Computed values

compound, symmetry, functional, formation energy per atom [eV/atom]
BiCdSbSn, I212121, DFT (LDA), 0.06